Calculated properties

r2SCAN+rVV10 gives the reaction acetone → C3H5O* + H* (as an enolate) on amorphous HfO2 film surface with an areal OH density of 6.7/nm² (A = 1.19 nm² per cell) (remark: one patch of a glass that a learned potential made) a H–O separation at the saddle point for the bond that forms of 1.22 Å, an O–Hf separation at the saddle point for the bond that forms of 2.17 Å, a C–H separation at the saddle point for the bond that breaks of 1.43 Å and a lower bound on the saddle-point imaginary frequency of 979 cm^-1.
r2SCAN+rVV10 gives the reaction [C6H5N]H* + MoO2(acac)2 → [C6H5N]MoO(OH)(acac)2* (MoO2(acac)2 = bis(acetylacetonato)dioxomolybdenum) at a full inhibitor layer of aniline (bound by aniline → C6H6N* + ½ H2; 4.5 per nm²) on TiN (100), bare (A = 1.78 nm² per cell) (remark: not checked against measurements; from a constrained structure, not a true saddle; its electronic state is in doubt) an apparent activation energy relative to the separated reactants of 4.08 eV and a barrier height measured from the adsorbed state of 4.76 eV.